free-standing (011) slab of polar orthorhombic (Pca21) ZrO₂ with 8 cation layers, Ps along c, 2 × (OH⁻ on the + face, H⁺ on the − face) adsorbed per cell of area 38 Å² by LDA on r²SCAN+rVV10 geometries (remark: not checked against measurements; includes the effect of the field from its faces' net charge; rough, as the bare film leaves this phase) -> E(products) − E(reactants) per pair of charges put on the faces when the bare slab takes up H₂O -1.220 eV
Si(001) channel with La-doped HfO₂/SiO₂ as gate dielectric, Si atom (bonded to 4 O at 1.59 to 1.65 Å; 2.2 Å into the amorphous SiO2 from the Si/SiO2 interface at the channel's lower face) in a stack by PBEsol ΔSCF on HSE06 geometries (remark: atoms' shifts narrowly missed their lab check; one small model of the interface; the frozen core made Si's shifts 12% too large in test molecules; includes this model's interface dipole) -> Si 2p XPS peak shift towards higher binding energy from the average position inside the elemental silicon 2.99 eV, initial-state Si 2p CLS (vs. Si interior average) 1.13 eV, final-state contribution to the Si 2p core-level shift relative to the mean line inside the silicon 1.86 eV
180° DW on (100) in o-HfO₂ (Pca21), -3% biaxial strain ⊥ polar axis, tetragonal motif kept, polar layers shifted half a cell by LDA on r²SCAN+rVV10 geometries (remark: not checked against measurements) -> domain wall energy density 620.8 mJ/m², domain-wall migration barrier for a one-step shift of the whole wall, with O staying in its cation tetrahedron 40.4 mJ/m²
SrCu₂Si₂ in #139, structure optimized with r2SCAN by r²SCAN + spin-orbit coupling + Boltzmann transport with a constant relaxation time (remark: the same calculation in r2SCAN missed its lab check on Hall coefficients for a constant mean free path) -> ordinary low-field Hall coefficient RH for B ∥ a at 295 K (negative for electrons) 0.735 ×10⁻¹⁰ m³/C, normal Hall coefficient at 295 K in a weak magnetic field parallel to c (negative for n-type conduction) -0.061 ×10⁻¹⁰ m³/C, orientationally averaged weak-field ordinary Hall coefficient at 295 K 0.470 ×10⁻¹⁰ m³/C
Fe + Bi system (two neutral atoms in free space), lowest state found, E(AB) − E(A) − E(B) by scalar-relativistic LDA (remark: not checked against measurements) -> E_int at R = 0.8 Å 481.8 eV, E_int at R = 0.9 Å 299.5 eV
rutile-phase TiO₂ containing 2 Nd in place of Ti and 1 vacant O site per 8 formula units, energetically most favorable arrangement found, stress-free (P1), referred to the ideal rutile cell with a ≤ b by DFT (PBEsol) (remark: not checked against measurements; the rutile cell is partly reconstructed) -> a-axis lattice constant 5.074 angstrom, cell parameter along the b axis 5.078 angstrom, length of lattice vector c 3.027 angstrom, cell volume per formula unit 37.91 Å³, maximum deviation from 90° of the angles between lattice vectors 12.9 °
4H-silicon carbide, defect pair of a P substitutional on Si and an O substitutional on C, 4H polytype, charge +1, on the Si site with 4 C at 1.88 to 1.89 Å and the C site with 4 Si at 1.88 to 1.90 Å, atom: P with 3 C at 1.84 to 1.85 Å, part of the defect by HSE06 ΔSCF on r²SCAN geometries (remark: such values missed their lab check, which had only other elements) -> P 2p binding energy minus that of phosphorus substituting for silicon in charge state +1 -2.23 eV
Sb_5 on NH-terminated TiN(111), NH filling every site of the next N layer, lowest-energy geometry found, no chemical reaction with the support by DFT (PBEsol) (remark: the same calculation in r2SCAN+rVV10 missed its lab check; an idealized termination) -> energy released per atom when isolated adatoms aggregate into the cluster (positive if exothermic) 2.24 eV, energy to remove one atom from the cluster as an isolated adatom 1.84 eV, per-atom atomisation energy of the adsorbed cluster into gas-phase atoms, leaving the clean slab 2.59 eV, ΔE of fission into supported clusters of size 3 and 2 2.22 eV